formula; case; theory; remark; Se p level centre in the conduction band, measured from the valence-band maximum [eV]; bottom of the Se p level in the conduction band (above the valence band edge) [eV]; maximum energy of the Se p level in the conduction band, relative to the valence band maximum [eV]; filling of the Se p level in the conduction band [%]; share on Se of the Se p level in the conduction band [%]
4H polytype of SiC (P6₃mc) with selenium substituted for 2.78% of its silicon atoms (1.3×10²¹ dopants per cm³); periodic array of neutral dopants, site beside 4 C (quasi-cubic), at the undoped r2SCAN lattice, site symmetry 3m, no spin-orbit coupling; HSE06 on r2SCAN geometries; "not checked against measurements; another form is close in energy, and other methods may prefer it"; 4.02; 3.74; 4.17; 0.0; 27